First-principles data

r²SCAN+U predicts that tetragonal Cd2OS (space group I-42d) has a computed minimum direct energy gap of 0.65 eV. HSE06 hybrid DFT gives vacancy-ordered double perovskite Cs2TeBr6 a computed minimum direct energy gap of 2.81 eV. r²SCAN+U predicts that triclinic Na2Cu5Si4O14 (space group P-1) has a computed minimum direct energy gap of 2.41 eV. HSE06 hybrid DFT gives hexagonal LiCdSb (space group P6_3mc) a computed minimum direct energy gap of 0.66 eV. HSE06 hybrid DFT predicts that cubic HfVF6 (space group Fm-3m) has a computed minimum direct energy gap of 4.10 eV and a crystallographic density D_x of 4.20 g/cm^3. GGA-PBEsol gives half-Heusler YNiBi (space group F-43m) a computed minimum direct energy gap of 0.76 eV and a bandgap calculated with spin–orbit coupling (SOC) of 0.15 eV. HSE06 hybrid DFT predicts that CaFe2O4-type BaLa2O4 has a computed minimum direct energy gap of 4.66 eV, a crystallographic density D_x of 6.36 g/cm^3 and a decomposition energy (negative if stable) of 3 meV per atom. HSE06 hybrid DFT predicts that triclinic Na4WO5 (space group P-1) has a computed minimum direct energy gap of 5.06 eV. HSE06 hybrid DFT gives gehlenite Ca2Al2SiO7 a computed minimum direct energy gap of 6.34 eV. HSE06 hybrid DFT gives monoclinic CsNaPbO3 (space group C2/c) a computed minimum direct energy gap of 2.49 eV and a bandgap calculated with spin–orbit coupling (SOC) of 2.46 eV. r²SCAN+U predicts that Mn2FeTaO6 (space group R3) has a computed minimum direct energy gap of 1.92 eV. HSE06 hybrid DFT predicts that wadeite-type K2HfSi3O9 has a computed minimum direct energy gap of 6.85 eV. HSE06 hybrid DFT gives cubic NaAlO2 (space group Fd-3m) a computed minimum direct energy gap of 2.87 eV. HSE06 hybrid DFT predicts that orthorhombic CsVO3 (space group Pbcm) has a computed minimum direct energy gap of 4.76 eV, a crystallographic density D_x of 3.48 g/cm^3 and a decomposition energy (negative if stable) of -34 meV per atom. HSE06 hybrid DFT predicts that rhombohedral Y3RuO6 (space group R-3) has a computed minimum direct energy gap of 2.21 eV. HSE06 hybrid DFT predicts that Magnéli phase V4O7 has a computed minimum direct energy gap of 2.16 eV, a crystallographic density D_x of 4.74 g/cm^3 and a decomposition energy (negative if stable) of 5 meV per atom. Experimentally, it has a band gap of 0.15 eV.